DFT results

compound & space group & case & method & result \\
\hline
beta-MnO2 & P42/mnm & +0.75% biaxial strain in the (001) plane & PBEsol & magnetic moment 0.0 μ_B/atom \\
CrNbF$_{6}$ & P4/mmm & ferromagnetic & LDA & density of states within about 0.2 eV of the Fermi energy 0.398 states/eV per atom; electron spin polarization in an energy window around E$_{F}$ -15.17 %; maximum local spin moment 2.943 μ_B \\